DFT results

DFT-r2SCAN predicts that L12 yttrium trialuminide has an occupation n_4d per Y atom of 2.7, a mean energy of the filled yttrium 4d states measured from the Fermi level of -2.48 eV, an occupation n_3p per Al atom of 2.0 and a mean energy of the filled aluminum 3p states measured from the Fermi level of -3.22 eV.
r²SCAN+rVV10 predicts that Sc3SI4Br3 in P3m1, No. 156 has an occupation n_3d per Sc atom of 1.6, an occupation n_3p per S atom of 4.7, a sulfur 3p band centre (filled states only, valence band top at zero) of -2.12 eV, an occupation n_5p per I atom of 5.3, an iodine 5p band centre (filled states only, valence band top at zero) of -1.85 eV and an occupation n_4p per Br atom of 5.4.
DFT-r2SCAN predicts that AgAuIn in P4/nmm, No. 129 has an occupation n_4d per Ag atom of 9.8, a mean energy of the filled silver 4d states measured from the Fermi level of -5.02 eV, an occupation n_5d per Au atom of 9.7, a mean energy of the filled gold 5d states measured from the Fermi level of -4.70 eV, an occupation n_5s per In atom of 1.4 and a mean energy of the filled indium 5s states measured from the Fermi level of -5.63 eV.
r²SCAN+rVV10 predicts that C16H16FNO3 in P2_1, No. 4 has an occupation n_2p per C atom of 2.7, a carbon 2p band centre (filled states only, valence band top at zero) of -5.26 eV, an occupation n_1s per H atom of 0.7, a hydrogen 1s band centre (filled states only, valence band top at zero) of -5.69 eV, an occupation n_2p per O atom of 4.2 and an oxygen 2p band centre (filled states only, valence band top at zero) of -4.54 eV.
r²SCAN+rVV10 predicts that Y3InS in Pnma, No. 62 has an occupation n_3p per S atom of 4.5 and a mean energy of the filled sulfur 3p states measured from the Fermi level of -5.24 eV.
DFT-r2SCAN gives Cu7ZnAl4 in P-1, No. 2 an occupation n_3d per Cu atom of 9.7, a mean energy of the filled copper 3d states measured from the Fermi level of -3.86 eV, an occupation n_3d per Zn atom of 9.9, a mean energy of the filled zinc 3d states measured from the Fermi level of -8.10 eV, an occupation n_3p per Al atom of 2.7 and a mean energy of the filled aluminum 3p states measured from the Fermi level of -4.47 eV.
DFT-r2SCAN predicts that LiGa(CO3)2 in R-3 has an occupation n_4s per Ga atom of 0.5, a gallium 4s band centre (filled states only, valence band top at zero) of -7.51 eV, an occupation n_4p per Ga atom of 0.9, a gallium 4p band centre (filled states only, valence band top at zero) of -5.91 eV, an occupation n_2p per C atom of 1.4 and a carbon 2p band centre (filled states only, valence band top at zero) of -6.01 eV.
r²SCAN+rVV10 gives LaGeSe3 in P2_1/c, No. 14 an occupation n_4p per Se atom of 4.5 and a selenium 4p band centre (filled states only, valence band top at zero) of -2.24 eV.